According to GW (G0W0@HSE06), ferroelectric LiNbO3 [R3c] (-1.2% uniaxial strain along [0001]) has a computed lowest direct bandgap of 5.651 eV. Measurements on unstrained LiNbO3 (R3c) find a smallest direct gap of 3.8 eV (single crystal, optical absorption).
According to LDA, AgK3Se4Zn2 [Cm] has an atomic volume of 25.4 A^3/atom.
At the r²SCAN level, Ca3GeO5 [P-43m] shows a harmonic mean of the directional hole effective masses of 2.145 m0.
According to r²SCAN, ScAl3N4 [R3m] (+1.5% biaxial strain in the (0001) plane) has a strain energy of 6.589 meV/atom and an average in-plane stress (tensile positive) of 6.026 GPa.
According to HSE, Ba5S2Se4Sr [C2/m] has an E_f of -2.29 eV per atom.
At the HSE level, CdO6TiW [P312] shows an E_f of -2.29 eV per atom.
At the GGA-PBEsol level, ordered Hf0.5Ti0.5Au [P4mm] (-1.5% (001) biaxial strain) (remark: without LO-TO splitting) shows an ω_max(Γ) of 257 1/cm.
According to r²SCAN, In2Ni3Sn [P6/mmm] (remark: without LO-TO splitting) has an ω_max(Γ) of 250 1/cm.
According to SevenNet-0+D3(BJ) (machine-learned potential), ordered PbGe0.5Si0.5O4 [C2/m] has a Voigt–Reuss–Hill shear modulus of 66.66 GPa, a Hill Young's modulus E_H of 178.9 GPa, a ν_H of 0.342, a longitudinal sound velocity v_l (polycrystalline) of 5.944 km/s, a transverse elastic wave velocity in the polycrystal of 2.915 km/s and a Θ_D (elastic) of 433.8 K.
According to HSE06+BSE, AlO4V [Cmcm] has an E_B of the lowest-lying direct exciton of 1.284 eV, a lowest optically allowed excitonic transition energy of 3.414 eV and a refractive index at λ = 589 nm from the Bethe–Salpeter equation of 2.107.
According to GGA-PBEsol, GeNa2S3TeZn [Cm] has a harmonic mean of the directional hole effective masses of 0.802 m0.
According to r²SCAN+SOC, MnSe2Zn [P-4m2] has a computed band gap of 1.94 eV.